Ge11Si (C2), Sn-for-Si substitution, 1 in every 4 substituted
functional: r2SCAN+rVV10
ΔE_sub: 0.22 eV

beta-molybdenum diboride, Pd-for-Mo substitution, 25% Pd doping
functional: r2SCAN+SOC
D(E) averaged from about 0.4 eV below to about 0.4 eV above EF: 0.193 states/eV per atom

Zr12C6AsP2Se3 (P-62m)
functional: DFT-LDA
remark: doubtful: it includes the strain energy of another functional's geometry
mixing energy relative to Zr4C2PSe and Zr4C2AsSe in the P-6m2 structure: 3.045 meV per atom

YAu2GaAl (P4/nmm), neutral vacancy on the Ga sublattice, 30-atom host supercell
functional: DFT (PBEsol)
D(E) averaged from about 0.4 eV below to about 0.4 eV above EF: 0.471 states/eV per atom

cubic tin(IV) oxide (Pa-3), P-for-Sn substitution, 1 in every 8 substituted
functional: AM05
ΔE_sub: 1.14 eV

Hf4S3Se5 (Pm), neutral Se vacancy (site 2 of 5), 24-atom cell
functional: r2SCAN+D3(BJ)
remark: doubtful: the moment doesn't fit the electron count, so bands are partly filled on this k-mesh
total spin magnetic moment of the cell: 1.751 Bohr magnetons
maximum spin magnetic moment on a single atom: 0.254 Bohr magnetons

Ti3Zn2Ga (C2/m)
functional: r2SCAN meta-GGA
length of lattice vector a: 3.997 Å
lattice parameter b: 11.98 Å
c lattice constant: 3.824 Å

(110)-oriented Zr6C5 surface (C2/m), 9.5 Å thin film
functional: HSE06 hybrid DFT
WF: 2.47 eV